{"formula": "Hf-site Zn near the a-HfO₂/a-InGa₃Zn₂O₈ interface", "case": "site in the amorphous InGa₃Zn₂O₈ film, 0.1 Å off interface 1, CN = 6 (O)", "xc": "TASK", "remark": "one site in one model; the glass itself may hold the carrier; includes a wider rearrangement of the stack; involves a charge at which the stack's own anions bond to each other; not converged with the cell's size; its depth differs with its charge; the same calculation in HSE06 missed its lab check", "defect level (+1/-2) above E_V of a-InGa₃Zn₂O₈ [eV]": 0.82}
{"formula": "O_i near the a-Al₂O₃/a-InGa₃Zn₂O₈ interface", "case": "d = 5.8 Å from interface 1 into the a-InGa₃Zn₂O₈, bonded to 1 O (charge +2), bonded to 1 Ga, 2 In and 1 Zn (charge -2)", "xc": "DFT (r2SCAN)", "remark": "one site in one model; the glass itself may hold the carrier; the same calculation in HSE06 missed its lab check", "defect level (+2/+1) above E_V of a-InGa₃Zn₂O₈ [eV]": 0.18}